A neutral Ta vacancy in 1T-Ta2CS2 in P-3m1 (Ta-rich) was studied in r2SCAN+rVV10, where its formation energy equals 5.5 eV.
Within r²SCAN, AuCd-type IrMo is found to have a formation energy of -0.3 eV per atom.
The (10-11) surface plane of SSe2Y4 in R-3m (terminated by Y over Se and Y) was studied in r2SCAN+rVV10, where its work function equals 3.0 eV.
V_Be in BeZnSn2As4 (beryllium zinc tin arsenide) in I-4 (optimal growth conditions for forming the defect) was studied in r2SCAN with HSE06 band edges, where its formation energy with Fermi level in mid gap equals 1.12 eV.
The (10-2) surface plane of GeLaS3 in P2_1/c (terminated by S over La) was studied in r²SCAN, where its outer atoms move out from slab middle (S) equals -0.02 Å.
Within r2SCAN with HSE06 band edges, Sc vacancy in zircon-type ScPO4 in I41/amd (in the growth that favours it most) is found to have a formation energy with Fermi level at valence band top (charge +1) of 6.53 eV, a formation energy with Fermi level at valence band top (charge -2) of 9.33 eV and a formation energy with Fermi level at valence band top (charge -3) of 11.46 eV.
Within HSE06, the (100) surface plane of SrBi2Ta2O9 (strontium bismuth tantalum oxide) in Cmc2_1 (terminated by O over Bi, from the bulk band edges) is found to have an ionization energy of 5.8 eV.
Within r²SCAN, the (100) surface plane of TbIr4B4 (terbium iridium boride) in P4_2/n (terminated by Ir over IrB) is found to have a work function of 5.4 eV.
Within r2SCAN with HSE06 band edges, Zn_S in ZnBe2S3 (zinc beryllium sulfide) in Fdd2 (at (0.02, 0.08, 0.62) on the 16b Wyckoff position) is found to have a unpaired electrons (charge +2) of 0.00, a unpaired electrons (charge +1) of 1, a unpaired electrons (charge 0) of 0.00 and a unpaired electrons (charge -1) of 1.
Within r²SCAN, the (100) surface plane of Y3ScIn12 intermetallic in P4/mmm (terminated by 8 In over Y3ScIn4) is found to have a work function of 4.2 eV.
O_Cl in AgBi2ClSe3 in P2_1/m (optimal growth conditions for forming the defect) was studied in r2SCAN+rVV10 with HSE06 band edges, where its formation energy with Fermi level in mid gap equals 1.34 eV.
Within r2SCAN+rVV10 with HSE06 band edges, Cu_i in Cu2MoSe4 (copper molybdenum selenide) in P-42m is found to have a unpaired electrons (charge +1) of 0.00 and a unpaired electrons (charge 0) of 1.